Calculated properties

Q: What does r2SCAN give for B2 CoAl [No. 221] (+2% biaxial strain in the (111) plane) (remark: without LO-TO splitting)?
A: The maximum zone-center phonon frequency (no LO-TO splitting) is 356 1/cm.

Task: estimate the CHGNet 0.3.0 (machine-learned potential) result for rock-salt ZrC [Fm-3m] (+2% uniaxial strain along [111]).
Answer: frequency of the lowest Γ-point optical mode (negative values denote imaginary frequencies) 61.01 1/cm

Q: What does MACE-MPA-0 (machine-learned potential) give for Cd1 Mg2 Se4 Zn1 [No. 8] (+0.8% biaxial strain in the (001) plane)?
A: The energy relative to the unstrained structure is 0.709 meV atom⁻¹ and the ⟨σ∥⟩ (tension positive) is 0.522 GPa.

Task: estimate the HSE06 result for Pb3Sn3SeS5 [Cm] (+1.5% biaxial strain in the (100) plane).
Answer: frequency of the lowest Γ-point optical mode (negative values denote imaginary frequencies) 37.77 1/cm

Q: What does PBEsol give for Li1 Sc1 Se2 [No. 164]?
A: The static relative permittivity is 21.

Q: What does r2SCAN+D3(BJ)-ATM give for Ag2InGaBr4I4 [P1]?
A: The CBM effective mass is 0.53 m₀.

Q: What does PBEsol+D3(BJ) give for Br2 Hg1 O2 Sn1 Sr1 [No. 8]?
A: The directional harmonic mean hole mass ⟨1/mh*⟩⁻¹ is 1.402 m₀.

Q: What does r2SCAN give for Co2 Ni3 Pt1 Sc6 [No. 107] (remark: doubtful)?
A: The volume per atom is 16 Å³/atom.